Compound  Space group  Theory  Formation enthalpy [eV/atom]  experimental value
MgAu6Sb  P4/mmm  r²SCAN+rVV10  -0.2  -
tin monosulfide (SnS)  P4/nmm  rev-vdW-DF2  -0.4  SnS (Pnma): formation enthalpy -23 kcal/mol
CsHgCl3  I4/mcm  r²SCAN+rVV10  -1.5  -
ErPt3Si  P4mm  PBE  -1.1  -
Li2HgSBr2  Cmc21  r²SCAN+rVV10  -1.2  -
Y7Ni8Zn14  Fm-3m  r2SCAN  -0.4  -
KNiO2  P2/m  r²SCAN+rVV10  -1.2  -
V2SeBr2  P-3m1  r²SCAN+rVV10  -1.1  -
beryllium silicon nitride (BeSiN2)  P-4m2  r2SCAN  -1.4  -
NaCuSiS3  Cc  r²SCAN+rVV10  -0.8  -
ZrVSb  I4/mmm  PBEsol  -0.5  -
Fe2RuRh  Fm-3m  r2SCAN  -0.1  -
MgMnNiGa  F-43m  r2SCAN  -0.2  -
copper chromite (CuCr2O4)  I41/amd  r²SCAN+rVV10  -2.0  formation enthalpy -1293.3 kJ/mol (tetragonal, 298 K)
CsMnBi  P4/nmm  r²SCAN+rVV10  -0.4  -
AgInI2  I4/mcm  HSE06  -0.4  -